Calculated properties

At the HSE06 level, Fe on Al's site in rhombohedral LaAlO3 in R-3c (in its lowest form at each charge) (remark: rough, as the host's stress is far from linear; the supercell may bias an open shell's anisotropy; not checked against measurements) shows a lowest of the three principal elastic dipole components, charge -1, Fermi level pinned to the VBM (positive = lattice dilation) of 10.0 eV, a second-largest principal value of the elastic dipole tensor Pij at q = -1 with the Fermi level at the valence band edge (positive sign for expansion) of 15.6 eV and a P1 in the -1 charge state for EF = Ev (elastic dipole principal values ordered P1 ≥ P2 ≥ P3, positive for dilatation of the crystal) of 15.6 eV.

According to r2SCAN, a Mo–F defect pair (Mo_In–F_i) in bixbyite In2O3 in Ia-3 (in its lowest form at each charge) (remark: the supercell may bias an open shell's anisotropy; not checked against measurements) has a lowest of the three principal elastic dipole components, charge +1, Fermi level pinned to the VBM (positive = lattice dilation) of -0.9 eV, a second-largest principal value of the elastic dipole tensor Pij at q = +1 with the Fermi level at the valence band edge (positive sign for expansion) of 1.2 eV and a P1 in the +1 charge state for EF = Ev (elastic dipole principal values ordered P1 ≥ P2 ≥ P3, positive for dilatation of the crystal) of 4.7 eV.

At the DD-r²SCAN level, Hf on Al's site next to Zr on Al's site in wurtzite AlN in P63mc (in its lowest form at each charge) (remark: not checked against measurements) shows a lowest of the three principal elastic dipole components, charge +1, Fermi level pinned to the VBM (positive = lattice dilation) of 21.6 eV, a second-largest principal value of the elastic dipole tensor Pij at q = +1 with the Fermi level at the valence band edge (positive sign for expansion) of 25.5 eV and a P1 in the +1 charge state for EF = Ev (elastic dipole principal values ordered P1 ≥ P2 ≥ P3, positive for dilatation of the crystal) of 26.3 eV.

At the r2SCAN level, a S–vacancy defect pair (S_O–V_O) in beta-Ga2O3 in C2/m (in its lowest form at each charge) (remark: the pair may not be bound; not checked against measurements) shows a lowest of the three principal elastic dipole components, charge +4, Fermi level pinned to the VBM (positive = lattice dilation) of 6.8 eV, a second-largest principal value of the elastic dipole tensor Pij at q = +4 with the Fermi level at the valence band edge (positive sign for expansion) of 17.6 eV and a P1 in the +4 charge state for EF = Ev (elastic dipole principal values ordered P1 ≥ P2 ≥ P3, positive for dilatation of the crystal) of 31.1 eV.

According to DD-r²SCAN, Sc on B's site in cubic BAs in F-43m (in its lowest form at each charge) (remark: not checked against measurements) has a lowest of the three principal elastic dipole components, charge +1, Fermi level pinned to the VBM (positive = lattice dilation) of 7.9 eV, a second-largest principal value of the elastic dipole tensor Pij at q = +1 with the Fermi level at the valence band edge (positive sign for expansion) of 23.8 eV and a P1 in the +1 charge state for EF = Ev (elastic dipole principal values ordered P1 ≥ P2 ≥ P3, positive for dilatation of the crystal) of 23.8 eV.

According to r2SCAN, a Se–H defect pair (Se_As–H_i) in AsGa (in its lowest form at each charge) (remark: the pair may not be bound) has a lowest of the three principal elastic dipole components, charge +2, Fermi level pinned to the VBM (positive = lattice dilation) of 6.9 eV, a second-largest principal value of the elastic dipole tensor Pij at q = +2 with the Fermi level at the valence band edge (positive sign for expansion) of 7.4 eV and a P1 in the +2 charge state for EF = Ev (elastic dipole principal values ordered P1 ≥ P2 ≥ P3, positive for dilatation of the crystal) of 11.0 eV.

According to DD-r²SCAN, a Si–Ta defect pair (Si_Hf–Ta_Hf) in ordered Hf0.5Zr0.5O2 in Pc (an ordered alloy, in its lowest form at each charge) (remark: not checked against measurements) has a lowest of the three principal elastic dipole components, charge -1, Fermi level pinned to the VBM (positive = lattice dilation) of -5.8 eV, a second-largest principal value of the elastic dipole tensor Pij at q = -1 with the Fermi level at the valence band edge (positive sign for expansion) of 7.4 eV and a P1 in the -1 charge state for EF = Ev (elastic dipole principal values ordered P1 ≥ P2 ≥ P3, positive for dilatation of the crystal) of 8.4 eV.

At the DD-r²SCAN level, Ru on Ga's site in zinc-blende GaP in F-43m (in its lowest form at each charge) (remark: the spin is unsure; not checked against measurements) shows a lowest of the three principal elastic dipole components, charge -1, Fermi level pinned to the VBM (positive = lattice dilation) of -6.2 eV, a second-largest principal value of the elastic dipole tensor Pij at q = -1 with the Fermi level at the valence band edge (positive sign for expansion) of 0.4 eV and a P1 in the -1 charge state for EF = Ev (elastic dipole principal values ordered P1 ≥ P2 ≥ P3, positive for dilatation of the crystal) of 0.4 eV.

At the DD-r²SCAN level, a Ba–Nb defect pair (Ba_Hf–Nb_Hf) in m-HfO2 (in its lowest form at each charge) (remark: the pair may not be bound; the supercell may bias an open shell's anisotropy; not checked against measurements) shows a lowest of the three principal elastic dipole components, charge -3, Fermi level pinned to the VBM (positive = lattice dilation) of 19.2 eV, a second-largest principal value of the elastic dipole tensor Pij at q = -3 with the Fermi level at the valence band edge (positive sign for expansion) of 28.6 eV and a P1 in the -3 charge state for EF = Ev (elastic dipole principal values ordered P1 ≥ P2 ≥ P3, positive for dilatation of the crystal) of 42.3 eV.

According to HSE06, an As–Be defect pair (As_C–Be_C) in cubic C in Fd-3m (in its lowest form at each charge) has a lowest of the three principal elastic dipole components, charge +1, Fermi level pinned to the VBM (positive = lattice dilation) of 5.7 eV, a second-largest principal value of the elastic dipole tensor Pij at q = +1 with the Fermi level at the valence band edge (positive sign for expansion) of 44.4 eV and a P1 in the +1 charge state for EF = Ev (elastic dipole principal values ordered P1 ≥ P2 ≥ P3, positive for dilatation of the crystal) of 44.4 eV.

According to PBEsol, a Ni–vacancy defect pair (Ni_Pt–V_Pt) in Pt (in the lowest form on its migration path) (remark: a rival form or path lies close; this method missed its lab check) has a minimum principal component of the elastic dipole tensor (positive = expansive) of -19.1 eV, an intermediate eigenvalue of the elastic dipole tensor (positive for lattice expansion) of -19.0 eV and a maximum eigenvalue of the elastic dipole tensor Pij (positive = expansive) of -19.0 eV.

At the r2SCAN level, a N–Sn defect pair (N_O–Sn_Si) in alpha-quartz O2Si (in its lowest form at each charge) (remark: the supercell may bias an open shell's anisotropy; not checked against measurements) shows a lowest eigenvalue of the elastic dipole tensor in charge state 0 (positive for lattice expansion) of 0.3 eV, a middle principal value of the elastic dipole tensor Pij at q = 0 (positive = expands the crystal) of 4.1 eV and a largest eigenvalue of the defect force-dipole tensor at charge 0 (positive when the defect expands the lattice) of 7.3 eV.